Computed values

When BI$_3$ (triiodoborane) in No. 176 (pressurized to 4 GPa) is calculated with optB86b-vdW, the calculated band gap is 2.17 eV.
We ran LDA on zinc-blende CdS in F-43m and found that its calculated band gap is 1.14 eV. When CdS (F-43m) is measured, the band gap is 2.42 eV (sphalerite, 298 K).
We ran DD-RSH-CAM on MgAl$_2$O$_4$ (magnesium aluminium oxide) in No. 64 and found that its calculated band gap is 7.49 eV.
When Cs2KMoBrCl5 in I4mm is calculated with HSE06, the calculated band gap is 3.58 eV.
When AgHg2AlSe4 in I-42m is calculated with B3PW91, the calculated band gap is 1.23 eV.
We ran HSE06 on MoW$_2$Se$_3$Te$_3$ in No. 156 (pressurized to 4 GPa) and found that its calculated band gap is 0.00 eV.
When TiZnIn in No. 194 is calculated with HSE12s, the calculated band gap is 0.00 eV.
When Ag5Cu3 in I4mm (-2% uniaxial strain along [100]) is calculated with MS0, the calculated band gap is 0.00 eV.